Calculated properties

crystal & symmetry & case & method & remark & result \\
\hline
ZnGaPS & R3m & holes & r2SCAN+SOC & - & Seebeck coefficient at 300 K (doping 1e+18 per cm³) 480 μV/K; Seebeck coefficient at 300 K (doping 1e+19 per cm³) 292 μV/K; Seebeck coefficient at 300 K (doping 1e+20 per cm³) 134 μV/K; Seebeck coefficient at 300 K (doping 1e+21 per cm³) 45 μV/K \\
KNaGeO$_{3}$ & Pna2$_{1}$ & - & r2SCAN meta-GGA & signs depend on the cell's orientation & piezoelectric stress coefficient (e15) -0.29 C/m²; piezoelectric stress coefficient (e24) 0.09 C/m²; piezoelectric stress coefficient (e31) -0.24 C/m²; piezoelectric stress coefficient (e32) 0.31 C/m²; piezoelectric stress coefficient (e33) -1.04 C/m² \\
Ba2Mg2B2TeO10 & Cmce & - & r2SCAN meta-GGA & - & isochoric specific heat at 298 K 0.467 J/(g K) \\
Cu$_{2}$In$_{2}$Te$_{3}$S & C2 & conduction electrons & HSE06+SOC & - & Seebeck coefficient at 300 K (doping 1e+18 per cm³) -217 μV/K; Seebeck coefficient at 300 K (doping 1e+19 per cm³) -70 μV/K; Seebeck coefficient at 300 K (doping 1e+20 per cm³) -51 μV/K \\
TaPd & P4/nmm & at 300 kelvin & r2SCAN meta-GGA & - & cubic forces at classical thermal displacements percent of harmonic 12; four phonon percent of heat carrying phonons scattering 9; tunnelling percent of conductivity 1 \\
ZnCo$_{2}$O$_{4}$ & Fd$\bar{3}$m & - & r2SCAN+U & - & mean longitudinal polar phonon 68 meV \\
Rb2V3O8 & P4bm & - & r2SCAN+U & - & net moment 0.08 μB per atom \\
YCd$_{4}$O(BO$_{3}$)$_{3}$ & Cm & - & r2SCAN meta-GGA & without LO-TO splitting & top optical phonon 1339 cm⁻¹ \\